- InScB2N4 (P3m1), m/n superlattice, m = 2, n = 2: PET-OMAD-S (machine-learned potential) formation energy from the elements -0.39 eV per atom
- ZnHgSeTe (P3m1): r2SCAN formation energy from the elements -0.39 eV per atom
- MoNbSe2S2 (P3m1), m/n superlattice, m = 2, n = 2: LDA (remark: doubtful: it includes the strain energy of another functional's geometry) formation energy from the elements -0.98 eV per atom
- Sn3S2Se (P-3m1): PBE formation energy from the elements -0.41 eV per atom
- AlInO3 (Cm): optB86b-vdW (remark: doubtful: it includes the strain energy of another functional's geometry) formation energy from the elements -2.37 eV per atom
- WTiO4 (P-421m), m/n superlattice, m = 2, n = 2: PBE formation energy from the elements -2.42 eV per atom
- SnGe3S2Te2 (Pm): r2SCAN+rVV10 (remark: doubtful: it includes the strain energy of another functional's geometry) formation energy from the elements -0.19 eV per atom
- SnHfSrBaO6 (F-43m), m/n superlattice, m = 1, n = 1: PBE formation energy from the elements -2.81 eV per atom
- α-molybdenum disilicide (I4/mmm): LAK (remark: doubtful: it includes the strain energy of another functional's geometry) formation energy from the elements -0.38 eV per atom [measured: formation enthalpy = -131.5 kJ/mol (tetragonal)]
- CrVW2N4 (Pmm2), m/n superlattice, m = 2, n = 2: PBEsol (remark: doubtful: it includes the strain energy of another functional's geometry) formation energy from the elements -0.69 eV per atom
- CoRhCrMn (P4/mmm), m/n superlattice, m = 2, n = 2: PET-OMat-S (machine-learned potential) formation energy from the elements 0.03 eV per atom
- GaInMn6C2 (Fm-3m), m/n superlattice, m = 1, n = 1: PBEsol formation energy from the elements -0.11 eV per atom
- Ga3As2Bi (I-4m2): WC (remark: doubtful: it includes the strain energy of another functional's geometry) formation energy from the elements -0.12 eV per atom
- Nb2TiCN2 (Pm): PBEsol formation energy from the elements -0.98 eV per atom
- SnCsClIBr (P4/mmm), m/n superlattice, m = 1, n = 1: PBE formation energy from the elements -1.27 eV per atom
- CdAs2 (I4122): PET-OMAD-S (machine-learned potential) formation energy from the elements -0.04 eV per atom [measured: formation enthalpy = -17.5 kJ/mol (tetragonal, 298 K)]
- AlGaPAs (R3m), 2 + 2 superlattice: PBEsol formation energy from the elements -0.41 eV per atom
- CdMgSi2As4 (I-4): PBEsol formation energy from the elements -0.19 eV per atom
- Hg2PbCdSe4 (P3m1), m/n superlattice, m = 1, n = 1: SevenNet-l3i5 (machine-learned potential) formation energy from the elements -0.36 eV per atom
- Zr2S2SeTe (Cm): LDA (remark: doubtful: it includes the strain energy of another functional's geometry) formation energy from the elements -1.38 eV per atom
- Ti2Te2P, isolated sheet: LDA (remark: doubtful: it includes the strain energy of another functional's geometry) formation energy from the elements -0.93 eV per atom
- NiPtSe2, isolated sheet: rSCAN (remark: doubtful: it includes the strain energy of another functional's geometry) formation energy from the elements -0.20 eV per atom
- anti-ThCr2Si2-type BiLa2O2: MS2 (remark: doubtful: it includes the strain energy of another functional's geometry) formation energy from the elements -2.83 eV per atom
- Ca2SrBaN2Cl2 (R3m), m/n superlattice, m = 2, n = 2: PBE+D3(BJ) (remark: doubtful: it includes the strain energy of another functional's geometry) formation energy from the elements -1.81 eV per atom